{"formula": "MoOF* on Mo(110)", "xc": "detailed balance with unit sticking on RPBE//rev-vdW-DF2", "remark": "the same calculation in rev-vdW-DF2 missed its lab check on binding energies", "log10 of the desorption rate constant in s⁻¹ (200 °C)": -27.6, "log10 of the desorption rate constant in s⁻¹ (300 °C)": -19.7, "log10 of the desorption rate constant in s⁻¹ (400 °C)": -14.1}